DFT results

tetragonal ordered Mg0.5Zn2.5Sb2 (space group P-42m, no. 111) by PBEsol+D3(BJ) (remark: doubtful) => electronic density of states near the Fermi level (within about 0.2 eV) 0.219 states/eV per atom
stannite copper iron tin sulfide by WC => electronic density of states near the Fermi level (within about 0.2 eV) 0.365 states/eV per atom, spin polarisation in the vicinity of the Fermi level -61.29 %, maximum spin magnetic moment on a single atom 3.070 Bohr magnetons
PtNiCu3 (space group P3m1) by LDA (remark: doubtful) => electronic density of states near the Fermi level (within about 0.2 eV) 0.770 states/eV per atom
cubic cobalt metal (Co) (space group Fd-3m, no. 227) by GGA-PBEsol => electronic density of states near the Fermi level (within about 0.2 eV) 1.176 states/eV per atom, spin polarisation in the vicinity of the Fermi level -76.34 %, Hill-averaged shear modulus GH 92.21 GPa, Hill-averaged Young's modulus 242.6 GPa, maximum spin magnetic moment on a single atom 1.857 Bohr magnetons, E − E_hcp 223.2 meV per atom [expt.: Co (P63/mmc): shear modulus 77.5 GPa (0 K), Young's modulus 206.84 GPa (tension); Co (phase not stated): ordered moment 1.71 μB (for Co, spin moment, 3d plus 4s, neutron diffraction)]
Fe2PtNi5 (space group Pmmm) by rev-vdW-DF2 => electronic density of states near the Fermi level (within about 0.2 eV) 0.866 states/eV per atom, spin polarisation in the vicinity of the Fermi level -60.15 %, maximum spin magnetic moment on a single atom 2.937 Bohr magnetons
PtWS4 (space group P2/m) by GGA-PBE => electronic density of states near the Fermi level (within about 0.2 eV) 0.472 states/eV per atom
orthorhombic ordered In0.75Ga0.25 (space group Cmmm, no. 65), -3% biaxial strain parallel to (100) by GGA-PBE => electronic density of states near the Fermi level (within about 0.2 eV) 0.433 states/eV per atom
trigonal AlCo2Si2 (space group P-3m1, no. 164) by r2SCAN+rVV10 => electronic density of states near the Fermi level (within about 0.2 eV) 0.293 states/eV per atom
Mo3Mn3IrPd (space group Pm) by GGA-PBE => electronic density of states near the Fermi level (within about 0.2 eV) 1.162 states/eV per atom
tetragonal In2PN (space group P4/mmm, no. 123) by GGA-PBE => electronic density of states near the Fermi level (within about 0.2 eV) 0.425 states/eV per atom, average band velocity magnitude at EF 4.683 10⁵ m/s
trigonal ordered Sn0.125Ge0.25Si0.625 (space group P3m1, no. 156), external pressure of 4 GPa by LDA => electronic density of states near the Fermi level (within about 0.2 eV) 0.125 states/eV per atom
tetragonal ordered Nb0.5Ta0.5C (space group P4/mmm, no. 123) by optB86b-vdW => electronic density of states near the Fermi level (within about 0.2 eV) 0.348 states/eV per atom, average band velocity magnitude at EF 8.401 10⁵ m/s, Hill-averaged shear modulus GH 227.2 GPa, Hill-averaged Young's modulus 551.5 GPa, elastic stiffness constant C11 606.1 GPa, elastic stiffness constant C12 241.1 GPa
Nb3CrN4 (space group C2/m) by r²SCAN (remark: not the ground state) => electronic density of states near the Fermi level (within about 0.2 eV) 0.403 states/eV per atom, spin polarisation in the vicinity of the Fermi level 10.58 %, maximum spin magnetic moment on a single atom 2.228 Bohr magnetons
rock-salt YSb (space group Fm-3m), at 4.5 GPa by r²SCAN => electronic density of states near the Fermi level (within about 0.2 eV) 0.117 states/eV per atom
InAgTe2 (space group P-421m), +3% biaxial strain in the (100) plane by GGA-PBE (remark: doubtful) => electronic density of states near the Fermi level (within about 0.2 eV) 0.313 states/eV per atom
monoclinic SnPdCu2 (space group P2_1/m, no. 11), +0.5% biaxial strain parallel to (001) by GGA-PBEsol => electronic density of states near the Fermi level (within about 0.2 eV) 0.351 states/eV per atom, energy relative to the unstrained structure 0.335 meV per atom, mean in-plane stress σ∥ (positive = tensile) 0.873 GPa